compound, symmetry, method, result
CaSc2Te3, P-3m1, DFT-HSE06, lowest optical phonon frequency at Γ (imaginary shown as negative) 82.28 cm^-1
GeSb2Se4, R-3m, r2SCAN+rVV10, a-axis length 4.008 Å; c 38.77 Å; volumetric mass density 5.838 g/cc; average nearest-neighbor distance 2.793 Å; shortest Se nearest-neighbour distance 2.783 Å; longest Se–neighbour distance in the first coordination sphere 2.996 Å